Ge in the Si(001) surface at a strain of −3.9% and Cl chemical potential Δμ = −0.22 eV was studied in VASP (PBE), where its surface energy per unit area equals 0.589 J/m^2, its potential for clearing equals -0.785 eV, its distance to the nearest boundary in the phase diagram equals 0.57 eV and its segregation energy E_seg equals -0.0415 eV.
Within our DFT code (LDA), Si in the Ge(001) surface at a strain of −2% and Sb chemical potential Δμ = −0.2 eV is found to have a surface energy per unit area of 0.595 J/m^2, a potential for clearing of -0.658 eV, an average surface stress τ_avg of 0.0909 N/m, a distance to the nearest boundary in the phase diagram of 0.46 eV and a segregation energy E_seg of 0.0561 eV.